Computed values

HSE run on SnCu in Cmcm, No. 63 (remark: doubtful: it includes the strain energy of another functional's geometry) finished: relative energy vs. the P63/mmc polymorph = 54.41 meV/atom
rev-vdW-DF2 run on BN in P-6m2, No. 187 finished: relative energy vs. the P63/mmc polymorph = -0.44 meV/atom
DFT-LDA run on GaSe in P6_3/mmc, No. 194, started as NiAs type (remark: doubtful: it includes the strain energy of another functional's geometry) finished: relative energy vs. the P63/mmc polymorph = 157.2 meV/atom
WC run on ZrAs in P63/mmc, started as NiAs type (remark: doubtful: it includes the strain energy of another functional's geometry) finished: relative energy vs. the P63/mmc polymorph = 82.41 meV/atom
B3PW91 run on AgAlO2 in I-42d, No. 122 (remark: doubtful: it includes the strain energy of another functional's geometry) finished: relative energy vs. the P63/mmc polymorph = 39.35 meV/atom
DFT-LDA run on Hf2N2Se in P-3m1 finished: relative energy vs. the P63/mmc polymorph = 16.05 meV/atom
PET-OMat-S (machine-learned potential) run on Ti2InN in R3m, No. 160 finished: relative energy vs. the P63/mmc polymorph = 21.74 meV/atom
SCAN run on MgCN2 in I-42d, No. 122 (remark: doubtful: it includes the strain energy of another functional's geometry) finished: relative energy vs. the P63/mmc polymorph = 96.03 meV/atom